Simulation summary

crystal; space group; case; functional; remark; electron affinity [eV]; observed
hexagonal Se2W; P-6m2; (0001) slab, Se-terminated, with W, Se, Se, W, Se and Se beneath, from the bulk band edges; hybrid DFT (HSE06); -; 3.63; Se2W (P63/mmc): electron affinity 4 eV (n-type)
dittmarite-type KMgPO4·H2O; -; (010) slab, K-terminated, with O beneath, from the bulk band edges; hybrid DFT (HSE06); -; -0.95; -
tetragonal AgBS2; I-42d; (110) slab, S-terminated, with AgB beneath, from the bulk band edges; hybrid DFT (HSE06); -; 3.13; -
tetragonal Ba2CaF2O2; I4/mmm; (103) slab, terminated by half a plane of O, with F beneath, from the bulk band edges; DFT (r2SCAN); -; 0.58; -
monoclinic FeO4Ru; P21/c; (11-1) slab, terminated by 0.25 O (out of O), with O beneath, from the bulk band edges; hybrid DFT (HSE06); -; 6.17; -
NdHO; P4/nmm; (100) surface, ending in Nd2H2O2 over HO, from the bulk band edges; hybrid DFT (HSE06); 4f levels left out; 1.46; -
anti-Ruddlesden–Popper As2Ca4O; I4/mmm; (101) slab, Ca-terminated, with As beneath, from the bulk band edges; hybrid DFT (HSE06); -; 1.30; -
Sr2MgWO6; I4/m; (100) surface, ending in O over O, from the bulk band edges; DFT (r2SCAN); -; 3.11; -
monoclinic CeK3P2S8; P21/c; (100) slab, P-terminated, with 2 S beneath, from the bulk band edges; r2SCAN+rVV10; -; 3.78; -
Hf7ZrO16; I-4m2; (001) surface, ending in 4 O over 4 Hf, from the bulk band edges; hybrid DFT (HSE06); -; 2.84; -
tetragonal FMnSbSr; P4/nmm; (100) slab, FMnSbSr-terminated, with FMnSbSr beneath, from the bulk band edges; hybrid DFT (HSE06); -; 2.46; -
tetragonal F2MnSr2Te2; P-4m2; (110) slab, MnF2-terminated, with Sr2Te2 beneath, from the bulk band edges; hybrid DFT (HSE06); -; 4.12; -
C9H7NaO7; P-1; (111) surface, ending in H over H (out of HO), NaC2, O (out of HO) and O, from the bulk band edges; hybrid DFT (HSE06); -; 2.38; -
tetragonal Ag2CuPSe4; I-4; (110) slab, Se-terminated, with AgP beneath, from the bulk band edges; hybrid DFT (HSE06); -; 4.86; -
monoclinic CaNb2O21P6; C2/m; (11-1) slab, terminated by half a plane of O, with Ca beneath, from the bulk band edges; hybrid DFT (HSE06); -; 5.84; -
monoclinic NiO8P2Sr2; P21/c; (100) slab, O-terminated, with Sr beneath, from the bulk band edges; r2SCAN+U; -; 1.63; -